Computed values

According to r2SCAN, Zn2Ni4Y3 (C2/m, #12) has an ωp of 3.53 eV, a root mean square (RMS) electron velocity on the Fermi surface of 3.61 ×10⁵ m/s, a ρ0 × λ of 15.2 ×10⁻¹⁶ Ω m², a lowest plasma frequency ωp of 2.75 eV, a largest intraband plasma frequency of 4.35 eV and an electrical resistivity times electron mean free path (ρ·λ) for transport along the best axis of 10.8 ×10⁻¹⁶ Ω m².